Relaxed structures from a DFT study of these cases:
- tricarbonyl(trimethylenemethane)ruthenium adsorbed on bare Rh(111)
- the reaction Ru(tmm)(CO)3 → C7H5O3Ru* + H* (by C-H scission; Ru(tmm)(CO)3 = tricarbonyl(trimethylenemethane)ruthenium) on bare Rh(111)

They can include metastable forms and reference structures, such as a clean host or a free molecule. Learned potentials proposed many of the starting structures, and made any amorphous part.

A slab (C7H6O3Rh64Ru, net moment 1.9 μB), relaxed in r2SCAN+rVV10 with the first 32 atoms held:
81
Lattice="10.7142 0 0 -5.3571 9.2788 0 0 0 27.5" pbc="T T F"
Rh 0 1.546 6
Rh 2.679 1.546 6
Rh 5.357 1.546 6
Rh 8.036 1.546 6
Rh -1.339 3.866 6
Rh 1.339 3.866 6
Rh 4.018 3.866 6
Rh 6.696 3.866 6
Rh -2.679 6.186 6
Rh 0 6.186 6
Rh 2.679 6.186 6
Rh 5.357 6.186 6
Rh -4.018 8.506 6
Rh -1.339 8.506 6
Rh 1.339 8.506 6
Rh 4.018 8.506 6
Rh 1.339 0.773 8.187
Rh 4.018 0.773 8.187
Rh 6.696 0.773 8.187
Rh 9.375 0.773 8.187
Rh 0 3.093 8.187
Rh 2.679 3.093 8.187
Rh 5.357 3.093 8.187
Rh 8.036 3.093 8.187
Rh -1.339 5.413 8.187
Rh 1.339 5.413 8.187
Rh 4.018 5.413 8.187
Rh 6.696 5.413 8.187
Rh -2.679 7.732 8.187
Rh 0 7.732 8.187
Rh 2.679 7.732 8.187
Rh 5.357 7.732 8.187
Rh 2.667 0.006 10.348
Rh 9.375 2.308 10.337
Rh 0.001 4.634 10.32
Rh 2.693 4.646 10.314
Rh 5.353 4.647 10.325
Rh 8.036 4.63 10.336
Rh -4.022 6.972 10.344
Rh -1.34 6.958 10.325
Rh 1.342 6.95 10.34
Rh 4.023 6.966 10.346
Rh 2.681 9.271 10.339
Rh 0.01 0.006 10.373
Rh 1.376 2.302 10.352
Rh 4.003 2.322 10.359
Rh 6.672 2.307 10.358
Rh -0.014 9.265 10.354
Rh 7.999 1.549 12.482
Rh 5.377 1.552 12.545
Rh -1.343 3.865 12.518
Rh 1.294 3.886 12.452
Rh 6.692 3.872 12.492
Rh -2.683 6.134 12.469
Rh -0.034 6.187 12.48
Rh 5.385 6.194 12.488
Rh -1.345 8.457 12.521
Rh 1.349 8.484 12.489
Rh 4.011 8.463 12.521
Rh -0.063 1.512 12.562
Rh 4.035 3.894 12.556
Rh 2.666 6.2 12.612
Rh -3.973 8.491 12.6
Rh 2.689 1.574 12.726
C 2.595 4.619 13.848
C -2.637 8.776 14.395
H 5.016 0.977 14.46
C 4.086 1.605 14.462
H -1.659 8.204 14.456
C -0.296 1.168 14.554
Ru 0.843 2.72 14.702
C 2.893 0.884 14.852
H 4.229 2.555 14.965
O 2.434 4.343 15.036
H -3.356 8.175 14.963
O 9.851 0.286 15.102
C 2.036 1.464 15.897
C -0.282 3.373 16.021
H 1.454 0.727 16.446
H 2.576 2.133 16.567
O -1.035 3.785 16.787

A slab (C7H6O3Rh64Ru, net moment 1.4 μB), relaxed in r2SCAN+rVV10 with the first 32 atoms held:
81
Lattice="10.7142 0 0 -5.3571 9.2788 0 0 0 27.5" pbc="T T F"
Rh 0 1.546 6
Rh 2.679 1.546 6
Rh 5.357 1.546 6
Rh 8.036 1.546 6
Rh -1.339 3.866 6
Rh 1.339 3.866 6
Rh 4.018 3.866 6
Rh 6.696 3.866 6
Rh -2.679 6.186 6
Rh 0 6.186 6
Rh 2.679 6.186 6
Rh 5.357 6.186 6
Rh -4.018 8.506 6
Rh -1.339 8.506 6
Rh 1.339 8.506 6
Rh 4.018 8.506 6
Rh 1.339 0.773 8.187
Rh 4.018 0.773 8.187
Rh 6.696 0.773 8.187
Rh 9.375 0.773 8.187
Rh 0 3.093 8.187
Rh 2.679 3.093 8.187
Rh 5.357 3.093 8.187
Rh 8.036 3.093 8.187
Rh -1.339 5.413 8.187
Rh 1.339 5.413 8.187
Rh 4.018 5.413 8.187
Rh 6.696 5.413 8.187
Rh -2.679 7.732 8.187
Rh 0 7.732 8.187
Rh 2.679 7.732 8.187
Rh 5.357 7.732 8.187
Rh -1.335 2.322 10.336
Rh 1.344 2.309 10.336
Rh 4.013 2.309 10.336
Rh 6.693 2.322 10.336
Rh -0.007 4.648 10.336
Rh 2.679 4.639 10.332
Rh 5.364 4.648 10.336
Rh 1.328 6.961 10.336
Rh 4.029 6.96 10.336
Rh 2.679 9.274 10.336
Rh -2.679 4.66 10.354
Rh -4.009 6.964 10.358
Rh -1.348 6.964 10.358
Rh -5.339 9.268 10.354
Rh -2.679 9.269 10.357
Rh -0.018 9.268 10.354
Rh 8.036 1.547 12.487
Rh -0.01 1.569 12.485
Rh 2.679 1.58 12.493
Rh 5.367 1.568 12.485
Rh -1.325 3.846 12.485
Rh 6.683 3.846 12.485
Rh 1.345 3.87 12.492
Rh 4.012 3.869 12.492
Rh 0.029 6.169 12.493
Rh 2.679 6.179 12.492
Rh 5.328 6.169 12.493
Rh 1.364 8.504 12.486
Rh 3.994 8.503 12.485
Rh -2.679 6.153 12.677
Rh -4.046 8.522 12.678
Rh -1.31 8.522 12.677
C -2.687 5.641 14.524
C -4.487 8.785 14.523
C -0.859 8.766 14.522
Ru -2.677 7.73 14.924
O -2.694 4.672 15.193
O -0.015 9.24 15.193
O -5.32 9.273 15.196
C -3.881 7.044 16.687
C -1.478 7.031 16.686
C -2.669 9.119 16.685
H 1.769 0.403 16.775
H 3.613 0.394 16.775
H -1.462 5.954 16.777
H 6.806 5.966 16.778
H -0.531 7.545 16.775
H 5.891 7.567 16.777
C -2.676 7.732 17.011

A slab (C7H6O3Rh64Ru, net moment 1.6 μB), relaxed in r2SCAN+rVV10 with the first 32 atoms held:
81
Lattice="10.7142 0 0 -5.3571 9.2788 0 0 0 27.5" pbc="T T F"
Rh 0 1.546 6
Rh 2.679 1.546 6
Rh 5.357 1.546 6
Rh 8.036 1.546 6
Rh -1.339 3.866 6
Rh 1.339 3.866 6
Rh 4.018 3.866 6
Rh 6.696 3.866 6
Rh -2.679 6.186 6
Rh 0 6.186 6
Rh 2.679 6.186 6
Rh 5.357 6.186 6
Rh -4.018 8.506 6
Rh -1.339 8.506 6
Rh 1.339 8.506 6
Rh 4.018 8.506 6
Rh 1.339 0.773 8.187
Rh 4.018 0.773 8.187
Rh 6.696 0.773 8.187
Rh 9.375 0.773 8.187
Rh 0 3.093 8.187
Rh 2.679 3.093 8.187
Rh 5.357 3.093 8.187
Rh 8.036 3.093 8.187
Rh -1.339 5.413 8.187
Rh 1.339 5.413 8.187
Rh 4.018 5.413 8.187
Rh 6.696 5.413 8.187
Rh -2.679 7.732 8.187
Rh 0 7.732 8.187
Rh 2.679 7.732 8.187
Rh 5.357 7.732 8.187
Rh 1.335 2.32 10.329
Rh 4.025 2.329 10.336
Rh 6.702 2.323 10.339
Rh 9.37 2.323 10.327
Rh -0.014 4.64 10.338
Rh 2.679 4.642 10.328
Rh -1.344 6.956 10.336
Rh 1.351 6.96 10.315
Rh 4.022 6.958 10.323
Rh -2.689 9.266 10.333
Rh 2.69 9.278 10.348
Rh 5.356 9.271 10.338
Rh 5.349 0.01 10.353
Rh -2.679 4.646 10.37
Rh 5.368 4.65 10.359
Rh 6.691 6.942 10.375
Rh 2.66 1.54 12.486
Rh 5.335 1.494 12.522
Rh 8.053 1.545 12.475
Rh 0.005 1.563 12.487
Rh 1.357 3.842 12.485
Rh 3.971 3.865 12.482
Rh 0.012 6.205 12.522
Rh 2.646 6.183 12.478
Rh -3.997 8.515 12.494
Rh -1.366 8.507 12.492
Rh 1.316 8.502 12.473
Rh 4.008 8.532 12.512
Rh -1.319 3.85 12.592
Rh 6.672 3.827 12.586
Rh -2.712 6.161 12.72
Rh 5.304 6.234 12.676
C -1.216 5.472 13.961
C 6.017 3.246 14.386
C 4.214 6.946 14.4
H 3.177 6.552 14.498
H 4.142 8.068 14.476
O 5.601 2.199 14.789
Ru 6.476 5.119 14.811
O -0.943 5.476 15.116
H -4.133 7.921 15.438
C 4.99 6.457 15.563
H 3.865 4.613 15.726
C 6.218 7.04 15.958
C 4.722 5.162 16.103
C 7.509 4.511 16.24
H 6.574 6.898 16.97
H 4.995 4.949 17.129
O 8.074 4.103 17.151

A slab (C7H6O3Rh64Ru, net moment 1.4 μB), relaxed in r2SCAN+rVV10 with the first 32 atoms held:
81
Lattice="10.7142 0 0 -5.3571 9.2788 0 0 0 27.5" pbc="T T F"
Rh 0 1.546 6
Rh 2.679 1.546 6
Rh 5.357 1.546 6
Rh 8.036 1.546 6
Rh -1.339 3.866 6
Rh 1.339 3.866 6
Rh 4.018 3.866 6
Rh 6.696 3.866 6
Rh -2.679 6.186 6
Rh 0 6.186 6
Rh 2.679 6.186 6
Rh 5.357 6.186 6
Rh -4.018 8.506 6
Rh -1.339 8.506 6
Rh 1.339 8.506 6
Rh 4.018 8.506 6
Rh 1.339 0.773 8.187
Rh 4.018 0.773 8.187
Rh 6.696 0.773 8.187
Rh 9.375 0.773 8.187
Rh 0 3.093 8.187
Rh 2.679 3.093 8.187
Rh 5.357 3.093 8.187
Rh 8.036 3.093 8.187
Rh -1.339 5.413 8.187
Rh 1.339 5.413 8.187
Rh 4.018 5.413 8.187
Rh 6.696 5.413 8.187
Rh -2.679 7.732 8.187
Rh 0 7.732 8.187
Rh 2.679 7.732 8.187
Rh 5.357 7.732 8.187
Rh 0.005 0.01 10.335
Rh 5.35 0.011 10.331
Rh 8.035 -0.001 10.33
Rh -1.328 2.319 10.335
Rh 6.689 2.322 10.336
Rh 5.351 4.636 10.324
Rh 8.032 4.628 10.344
Rh 1.345 6.947 10.331
Rh -1.338 6.96 10.33
Rh 4.016 6.951 10.337
Rh 6.685 6.962 10.344
Rh 2.675 0.018 10.353
Rh 1.345 2.323 10.357
Rh 4.006 2.334 10.373
Rh 0.013 4.627 10.353
Rh 2.685 4.622 10.372
Rh -0.028 1.531 12.494
Rh 5.384 1.519 12.486
Rh 8.037 1.534 12.49
Rh -1.363 3.86 12.482
Rh 6.709 3.857 12.505
Rh -2.665 6.194 12.477
Rh -0.014 6.211 12.481
Rh 2.669 6.223 12.486
Rh 5.356 6.201 12.504
Rh -4.035 8.487 12.482
Rh -1.324 8.482 12.48
Rh 1.344 8.508 12.491
Rh 4.007 8.513 12.491
Rh 2.684 1.509 12.681
Rh 1.309 3.89 12.678
Rh 4.06 3.89 12.686
C 5.235 4.565 14.363
C 2.801 0.952 14.51
H 6.263 4.12 14.465
C 0.897 4.286 14.51
H 5.366 5.678 14.466
Ru 2.657 3.087 14.856
O 2.924 0.038 15.235
O 0.17 4.864 15.226
H 5.244 2.097 15.53
C 4.435 4.105 15.518
H 3.111 5.816 15.534
C 4.522 2.766 15.991
C 3.323 4.854 15.993
C 1.67 2.518 16.344
H 4.279 2.55 17.024
H 3.017 4.754 17.027
O 1.07 2.172 17.256

A slab (C7H6O3Rh64Ru, net moment 1.7 μB), relaxed in r2SCAN+rVV10 with the first 32 atoms held:
81
Lattice="10.7142 0 0 -5.3571 9.2788 0 0 0 27.5" pbc="T T F"
Rh 0 1.546 6
Rh 2.679 1.546 6
Rh 5.357 1.546 6
Rh 8.036 1.546 6
Rh -1.339 3.866 6
Rh 1.339 3.866 6
Rh 4.018 3.866 6
Rh 6.696 3.866 6
Rh -2.679 6.186 6
Rh 0 6.186 6
Rh 2.679 6.186 6
Rh 5.357 6.186 6
Rh -4.018 8.506 6
Rh -1.339 8.506 6
Rh 1.339 8.506 6
Rh 4.018 8.506 6
Rh 1.339 0.773 8.187
Rh 4.018 0.773 8.187
Rh 6.696 0.773 8.187
Rh 9.375 0.773 8.187
Rh 0 3.093 8.187
Rh 2.679 3.093 8.187
Rh 5.357 3.093 8.187
Rh 8.036 3.093 8.187
Rh -1.339 5.413 8.187
Rh 1.339 5.413 8.187
Rh 4.018 5.413 8.187
Rh 6.696 5.413 8.187
Rh -2.679 7.732 8.187
Rh 0 7.732 8.187
Rh 2.679 7.732 8.187
Rh 5.357 7.732 8.187
Rh 2.683 0.005 10.335
Rh 5.36 0.016 10.344
Rh 8.02 0.012 10.336
Rh 1.34 2.316 10.342
Rh 4.03 2.323 10.341
Rh 6.693 2.325 10.348
Rh 9.357 2.314 10.341
Rh -0.007 4.642 10.333
Rh 2.685 4.644 10.332
Rh -4.014 6.954 10.327
Rh -1.344 6.957 10.345
Rh 1.343 6.984 10.345
Rh 5.349 9.271 10.345
Rh 5.374 4.624 10.355
Rh 8.02 4.622 10.352
Rh 4.025 6.963 10.353
Rh 0.01 1.558 12.479
Rh 2.62 1.556 12.507
Rh -1.302 3.875 12.484
Rh 1.332 3.883 12.49
Rh 3.989 3.895 12.481
Rh -2.654 6.183 12.495
Rh 0.017 6.198 12.495
Rh 2.676 6.171 12.485
Rh 5.35 6.179 12.479
Rh -4.006 8.502 12.48
Rh -1.347 8.467 12.486
Rh 4.065 8.472 12.523
Rh 5.261 1.529 12.58
Rh 8.066 1.604 12.558
Rh 1.329 8.505 12.626
Rh 6.707 3.902 12.756
C 7.895 0.205 13.988
C 4.612 1.632 14.43
C 7.017 4.869 14.63
H -2.757 5.452 14.616
O 3.39 8.904 14.653
Ru 6.587 1.903 14.803
H 6.172 5.543 14.806
O 3.551 1.582 14.958
H -1.603 3.173 15.33
C 7.071 3.828 15.668
C 8.202 2.998 15.898
H 4.932 3.87 16.003
C 6.502 0.642 16.176
C 5.859 3.371 16.263
H 8.334 2.54 16.871
O 1.078 9.148 17.02
H 5.887 2.931 17.252

A slab (C7H6O3Rh64Ru, net moment 1.4 μB), relaxed in r2SCAN+rVV10 with the first 32 atoms held:
81
Lattice="10.7142 0 0 -5.3571 9.2788 0 0 0 27.5" pbc="T T F"
Rh 0 1.546 6
Rh 2.679 1.546 6
Rh 5.357 1.546 6
Rh 8.036 1.546 6
Rh -1.339 3.866 6
Rh 1.339 3.866 6
Rh 4.018 3.866 6
Rh 6.696 3.866 6
Rh -2.679 6.186 6
Rh 0 6.186 6
Rh 2.679 6.186 6
Rh 5.357 6.186 6
Rh -4.018 8.506 6
Rh -1.339 8.506 6
Rh 1.339 8.506 6
Rh 4.018 8.506 6
Rh 1.339 0.773 8.187
Rh 4.018 0.773 8.187
Rh 6.696 0.773 8.187
Rh 9.375 0.773 8.187
Rh 0 3.093 8.187
Rh 2.679 3.093 8.187
Rh 5.357 3.093 8.187
Rh 8.036 3.093 8.187
Rh -1.339 5.413 8.187
Rh 1.339 5.413 8.187
Rh 4.018 5.413 8.187
Rh 6.696 5.413 8.187
Rh -2.679 7.732 8.187
Rh 0 7.732 8.187
Rh 2.679 7.732 8.187
Rh 5.357 7.732 8.187
Rh -1.336 2.323 10.336
Rh 1.344 2.31 10.335
Rh 4.013 2.309 10.337
Rh 6.692 2.321 10.336
Rh -0.007 4.648 10.337
Rh 2.679 4.639 10.332
Rh 5.363 4.648 10.335
Rh 1.328 6.96 10.335
Rh 4.029 6.961 10.337
Rh 2.679 9.274 10.336
Rh -2.679 4.66 10.354
Rh -4.01 6.964 10.357
Rh -1.348 6.964 10.357
Rh -5.339 9.269 10.354
Rh -2.678 9.269 10.357
Rh -0.018 9.268 10.354
Rh 8.036 1.547 12.487
Rh -0.008 1.567 12.484
Rh 2.674 1.58 12.493
Rh 5.37 1.569 12.488
Rh -1.326 3.843 12.488
Rh 6.682 3.849 12.484
Rh 1.345 3.869 12.492
Rh 4.012 3.87 12.492
Rh 0.031 6.173 12.493
Rh 2.678 6.179 12.492
Rh 5.33 6.165 12.493
Rh 1.361 8.502 12.484
Rh 3.991 8.505 12.488
Rh -2.673 6.153 12.675
Rh -4.049 8.517 12.677
Rh -1.313 8.527 12.677
C -2.54 5.646 14.519
C -4.555 8.654 14.519
C -0.939 8.889 14.521
Ru -2.678 7.728 14.923
O 5.2 0.184 15.189
O -2.431 4.678 15.183
O 5.27 9.042 15.187
C -3.83 6.952 16.683
C -1.433 7.118 16.685
C -2.775 9.111 16.685
H 1.624 0.326 16.775
H 3.463 0.453 16.776
H 6.936 5.875 16.773
H -1.336 6.045 16.773
H 5.905 7.404 16.772
H -0.527 7.702 16.775
C -2.68 7.727 17.01

A slab (C7H6O3Rh64Ru, net moment 2.4 μB), relaxed in r2SCAN+rVV10 with the first 32 atoms held:
81
Lattice="10.7142 0 0 -5.3571 9.2788 0 0 0 27.5" pbc="T T F"
Rh 0 1.546 6
Rh 2.679 1.546 6
Rh 5.357 1.546 6
Rh 8.036 1.546 6
Rh -1.339 3.866 6
Rh 1.339 3.866 6
Rh 4.018 3.866 6
Rh 6.696 3.866 6
Rh -2.679 6.186 6
Rh 0 6.186 6
Rh 2.679 6.186 6
Rh 5.357 6.186 6
Rh -4.018 8.506 6
Rh -1.339 8.506 6
Rh 1.339 8.506 6
Rh 4.018 8.506 6
Rh 1.339 0.773 8.187
Rh 4.018 0.773 8.187
Rh 6.696 0.773 8.187
Rh 9.375 0.773 8.187
Rh 0 3.093 8.187
Rh 2.679 3.093 8.187
Rh 5.357 3.093 8.187
Rh 8.036 3.093 8.187
Rh -1.339 5.413 8.187
Rh 1.339 5.413 8.187
Rh 4.018 5.413 8.187
Rh 6.696 5.413 8.187
Rh -2.679 7.732 8.187
Rh 0 7.732 8.187
Rh 2.679 7.732 8.187
Rh 5.357 7.732 8.187
Rh 8.034 0.001 10.34
Rh 1.354 2.308 10.311
Rh 3.996 2.311 10.349
Rh -0.003 4.638 10.337
Rh 2.692 4.642 10.325
Rh 5.363 4.641 10.339
Rh -4.021 6.969 10.345
Rh -1.346 6.969 10.346
Rh 1.339 6.952 10.336
Rh 4.026 6.951 10.338
Rh 0.011 0.001 10.383
Rh 2.671 0.005 10.373
Rh -1.33 2.31 10.355
Rh 6.69 2.325 10.354
Rh 8.027 4.631 10.352
Rh -0.013 9.277 10.356
Rh 5.352 1.539 12.487
Rh 8.013 1.521 12.493
Rh -1.337 3.877 12.498
Rh 1.308 3.872 12.473
Rh -2.671 6.169 12.472
Rh -0.026 6.194 12.48
Rh 5.365 6.195 12.475
Rh 1.342 8.489 12.491
Rh 3.989 8.473 12.496
Rh -0.047 1.521 12.619
Rh 2.643 1.545 12.554
Rh 4.035 3.848 12.562
Rh 2.666 6.196 12.625
Rh -4.022 8.469 12.623
Rh -1.326 8.509 12.595
Rh 6.699 3.856 12.693
C 2.705 4.624 13.856
C 6.655 3.856 14.508
Ru 1.238 2.644 14.613
C -0.359 1.599 14.656
C -3.874 8.245 14.738
C -1.392 8.452 14.705
C -2.695 9.057 14.823
H -3.724 7.184 14.94
O 2.57 4.293 15.047
H -1.343 7.394 14.968
H -0.558 9.032 15.094
C 2.583 1.203 15.211
H -4.783 8.642 15.177
O 9.492 1.172 15.339
H 3.572 1.655 15.322
O 6.625 3.865 15.658
H 2.016 1.295 16.175

A slab (C7H6O3Rh64Ru, net moment 2 μB), relaxed in r2SCAN+rVV10 with the first 32 atoms held:
81
Lattice="10.7142 0 0 -5.3571 9.2788 0 0 0 27.5" pbc="T T F"
Rh 0 1.546 6
Rh 2.679 1.546 6
Rh 5.357 1.546 6
Rh 8.036 1.546 6
Rh -1.339 3.866 6
Rh 1.339 3.866 6
Rh 4.018 3.866 6
Rh 6.696 3.866 6
Rh -2.679 6.186 6
Rh 0 6.186 6
Rh 2.679 6.186 6
Rh 5.357 6.186 6
Rh -4.018 8.506 6
Rh -1.339 8.506 6
Rh 1.339 8.506 6
Rh 4.018 8.506 6
Rh 1.339 0.773 8.187
Rh 4.018 0.773 8.187
Rh 6.696 0.773 8.187
Rh 9.375 0.773 8.187
Rh 0 3.093 8.187
Rh 2.679 3.093 8.187
Rh 5.357 3.093 8.187
Rh 8.036 3.093 8.187
Rh -1.339 5.413 8.187
Rh 1.339 5.413 8.187
Rh 4.018 5.413 8.187
Rh 6.696 5.413 8.187
Rh -2.679 7.732 8.187
Rh 0 7.732 8.187
Rh 2.679 7.732 8.187
Rh 5.357 7.732 8.187
Rh 0.001 0.011 10.324
Rh 2.686 0 10.34
Rh 5.349 0 10.312
Rh 1.335 2.317 10.342
Rh 4.026 2.32 10.347
Rh 9.363 2.331 10.338
Rh -0.002 4.641 10.34
Rh 2.681 4.637 10.337
Rh 5.364 4.631 10.347
Rh 1.342 6.947 10.333
Rh -1.338 6.955 10.348
Rh 4.015 6.962 10.345
Rh 6.697 6.951 10.335
Rh 8.033 0.027 10.363
Rh 6.694 2.324 10.372
Rh 8.035 4.624 10.357
Rh 0.009 1.51 12.488
Rh 2.652 1.546 12.483
Rh 1.358 3.876 12.485
Rh 3.999 3.897 12.492
Rh -2.694 6.212 12.512
Rh -0.002 6.167 12.52
Rh 5.386 6.174 12.49
Rh -4.019 8.494 12.485
Rh -1.331 8.503 12.509
Rh 1.338 8.479 12.473
Rh 5.298 1.547 12.58
Rh -1.308 3.821 12.62
Rh 6.664 3.881 12.59
Rh 2.68 6.18 12.63
Rh 4.054 8.489 12.57
Rh 8.01 1.561 12.695
H -1.311 5.406 13.519
C 2.684 7.772 13.888
C 9.078 2.57 14.164
C 4.9 1.637 14.641
Ru 6.322 0.364 14.737
H -0.806 2.056 14.677
C 6.984 3.825 14.655
H 7.532 4.751 14.849
C 7.839 2.649 14.888
O 2.579 8.044 15.076
O 4.075 2.287 15.175
H 6.043 3.812 15.201
C 7.491 1.691 15.93
C 0 8.829 16.107
H 8.319 1.074 16.283
H 6.9 2.114 16.739
O -0.652 8.31 16.897

A slab (C7H6O3Rh64Ru, net moment 2.1 μB), relaxed in r2SCAN+rVV10 with the first 32 atoms held:
81
Lattice="10.7142 0 0 -5.3571 9.2788 0 0 0 27.5" pbc="T T F"
Rh 0 1.546 6
Rh 2.679 1.546 6
Rh 5.357 1.546 6
Rh 8.036 1.546 6
Rh -1.339 3.866 6
Rh 1.339 3.866 6
Rh 4.018 3.866 6
Rh 6.696 3.866 6
Rh -2.679 6.186 6
Rh 0 6.186 6
Rh 2.679 6.186 6
Rh 5.357 6.186 6
Rh -4.018 8.506 6
Rh -1.339 8.506 6
Rh 1.339 8.506 6
Rh 4.018 8.506 6
Rh 1.339 0.773 8.187
Rh 4.018 0.773 8.187
Rh 6.696 0.773 8.187
Rh 9.375 0.773 8.187
Rh 0 3.093 8.187
Rh 2.679 3.093 8.187
Rh 5.357 3.093 8.187
Rh 8.036 3.093 8.187
Rh -1.339 5.413 8.187
Rh 1.339 5.413 8.187
Rh 4.018 5.413 8.187
Rh 6.696 5.413 8.187
Rh -2.679 7.732 8.187
Rh 0 7.732 8.187
Rh 2.679 7.732 8.187
Rh 5.357 7.732 8.187
Rh 5.354 0.003 10.332
Rh -1.33 2.317 10.341
Rh 1.372 2.304 10.345
Rh 6.686 2.315 10.343
Rh -2.675 4.642 10.346
Rh 0.006 4.642 10.328
Rh 2.694 4.642 10.315
Rh 5.355 4.648 10.329
Rh 1.342 6.951 10.339
Rh 4.024 6.961 10.337
Rh 2.686 9.274 10.334
Rh 0.01 0.01 10.374
Rh 2.664 0.005 10.357
Rh 3.99 2.314 10.362
Rh -4.021 6.975 10.353
Rh -1.342 6.981 10.359
Rh 1.312 3.868 12.447
Rh 7.994 1.547 12.485
Rh 5.378 1.569 12.48
Rh -1.338 3.876 12.523
Rh 6.689 3.863 12.496
Rh -2.682 6.154 12.489
Rh -0.032 6.195 12.49
Rh 5.377 6.176 12.486
Rh -1.315 8.485 12.528
Rh 1.357 8.486 12.484
Rh 3.989 8.456 12.498
Rh -0.079 1.512 12.575
Rh 4.04 3.85 12.564
Rh 2.669 6.179 12.609
Rh -4.044 8.467 12.605
Rh 2.65 1.481 12.752
C 2.648 4.578 13.845
C 3.704 0.549 14.408
H -1.183 8.786 14.394
C -0.561 1.473 14.594
Ru 0.82 2.804 14.703
C -3.763 8.562 14.681
H 4.417 1.233 14.872
H -3.175 7.659 14.88
C 2.373 0.5 14.957
O 2.493 4.327 15.037
O 9.356 0.802 15.15
H -4.722 8.517 15.193
C 1.915 1.474 15.941
C -0.191 3.631 16.025
H 2.709 2.089 16.366
H 1.27 1.039 16.701
O -0.875 4.16 16.782

A slab (C7H6O3Rh64Ru, net moment 2.4 μB), relaxed in r2SCAN+rVV10 with the first 32 atoms held:
81
Lattice="10.7142 0 0 -5.3571 9.2788 0 0 0 27.5" pbc="T T F"
Rh 0 1.546 6
Rh 2.679 1.546 6
Rh 5.357 1.546 6
Rh 8.036 1.546 6
Rh -1.339 3.866 6
Rh 1.339 3.866 6
Rh 4.018 3.866 6
Rh 6.696 3.866 6
Rh -2.679 6.186 6
Rh 0 6.186 6
Rh 2.679 6.186 6
Rh 5.357 6.186 6
Rh -4.018 8.506 6
Rh -1.339 8.506 6
Rh 1.339 8.506 6
Rh 4.018 8.506 6
Rh 1.339 0.773 8.187
Rh 4.018 0.773 8.187
Rh 6.696 0.773 8.187
Rh 9.375 0.773 8.187
Rh 0 3.093 8.187
Rh 2.679 3.093 8.187
Rh 5.357 3.093 8.187
Rh 8.036 3.093 8.187
Rh -1.339 5.413 8.187
Rh 1.339 5.413 8.187
Rh 4.018 5.413 8.187
Rh 6.696 5.413 8.187
Rh -2.679 7.732 8.187
Rh 0 7.732 8.187
Rh 2.679 7.732 8.187
Rh 5.357 7.732 8.187
Rh 2.669 0.007 10.349
Rh -1.325 2.322 10.343
Rh 6.687 2.319 10.337
Rh 0.008 4.634 10.345
Rh 5.35 4.639 10.343
Rh 4.014 6.954 10.333
Rh -0.001 9.276 10.335
Rh 2.681 9.277 10.334
Rh 5.365 9.26 10.319
Rh 1.352 2.316 10.365
Rh 3.993 2.319 10.354
Rh -2.668 4.637 10.351
Rh 2.671 4.646 10.358
Rh 1.344 6.944 10.358
Rh -4.022 6.965 10.354
Rh -1.335 6.971 10.367
Rh -0.048 1.521 12.488
Rh 8.01 1.535 12.489
Rh 5.378 1.57 12.478
Rh 1.338 3.882 12.506
Rh 4.007 3.863 12.486
Rh 6.677 3.868 12.494
Rh -2.693 6.177 12.488
Rh -0.021 6.196 12.504
Rh 5.37 6.178 12.488
Rh -1.334 8.485 12.524
Rh 1.339 8.516 12.484
Rh 4.011 8.528 12.478
Rh -4.064 8.504 12.586
Rh 2.663 1.508 12.698
Rh -1.374 3.862 12.659
Rh 2.685 6.194 12.689
C 3.603 0.655 14.432
C 3.092 6.434 14.45
H -1.372 8.873 14.463
Ru 0.4 3.113 14.621
C -1.562 3.512 14.601
C -3.973 8.838 14.647
C 2.221 0.754 14.832
H 4.328 1.321 14.899
H -3.481 7.921 14.988
H -4.972 8.932 15.073
O 8.282 3.473 15.393
O 3.391 6.598 15.549
C 1.762 1.877 15.654
C 0.683 4.543 15.751
H 2.583 2.456 16.076
H 1.061 1.556 16.439
O 0.779 5.483 16.41
